First-principles data

crystal  symmetry  system  method  remark  calculated band gap [eV]  experimental value
LaYAgZn  P4mm  (110) surface, 7.7 Å film  HISS+SOC  -  0.0  -
Zn2Sn2AsP2Sb  No. 1  -  HSE  -  0.9  -
NaAcTe2  R-3m  (11-20) surface, 7.1 Å film  N12-SX  -  1.8  -
TaPd2Cu (110) surface  No. 123  slab thickness = 4.0 Å  HSE  -  0.0  -
CrPd4Au4 (100) surface  No. 139  slab thickness = 8.4 Å  HSEsol  not the ground state  0.0  -
Ga3Al2PAs4 (010) surface  No. 8  slab thickness = 8.0 Å  DFT-LDA  -  1.1  -
Al3B2P5  No. 44  -  HSE12  -  1.5  -
TeSe (100) surface  No. 19  slab thickness = 9.5 Å  DFT-LDA  -  0.3  bulk Se0.5Te0.5 (alloy, P3121): optical gap 0.75 eV (approximate, nominal composition, optical absorption)
Ti3MoC4  I4/mmm  (100) surface, 4.3 Å film  HSE  -  0.0  -
MgSn2O3  No. 12  -  r2SCANh  -  2.5  -
In3SnBi  No. 11  -  HSE  -  0.0  -
LaLuNi2Sn  Cmmm  -  HSE12  -  0.0  -
CaSb2F12  No. 5  two-dimensional crystal, layer number N = 1  r2SCAN+D4  -  6.0  -
Hf2ZrIrN (110) surface  No. 63  slab thickness = 9.3 Å  r2SCAN+rVV10+SOC  -  0.0  -
ScTiN (010) surface  No. 62  slab thickness = 9.4 Å  DFT-LDA  -  0.0  -
MgCd3Se4  P-43m  -  GGA-PBEsol  -  1.0  -
InSn2  No. 139  -  r²SCAN  -  0.0  -
Ag2ZnBr4  No. 111  -  GGA-PBEsol  -  1.8  -
Sc4RuAg3 (110) surface  No. 123  slab thickness = 4.6 Å  HSE  -  0.0  -
InNiO3 (001) surface  No. 62  slab thickness = 5.1 Å  HSE  -  1.5  -
Rb3LaCl6 (010) surface  No. 12  slab thickness = 8.0 Å  AM05  -  4.8  -
La4Se3S5  P1  -  HSE  -  0.9  -
Sc4S (10-11) surface  No. 166  slab thickness = 11.7 Å  r2SCAN-L  -  0.0  -
TeSe2  No. 5  two-dimensional crystal, layer number N = 1  evGW0@r2SCAN  -  3.6  -
Ca3Cu6As3Sb2P  No. 157  -  HSE  -  0.0  -
BaMo3Se3 (10-10) surface  No. 176  slab thickness = 7.7 Å  HSE  -  0.0  -
HgZn3S4 (11-20) surface  No. 156  slab thickness = 3.9 Å  GGA-PBEsol  -  2.4  -
In4Ga2Sb5P  No. 5  -  r²SCAN  -  0.0  -
Ba2Pt2Al (11-20) surface  No. 166  slab thickness = 6.5 Å  HSE  -  0.0  -
Rb2RuI6  No. 225  -  HSE  doubtful: the run may have ended in a false, metastable or unconverged electronic or spin state  0.8  -
TiNbO4 (100) surface  No. 51  slab thickness = 5.8 Å  DFT-LDA  -  0.0  -
Cd3Zn3S2Se4  No. 6  -  revPBE0  -  2.5  -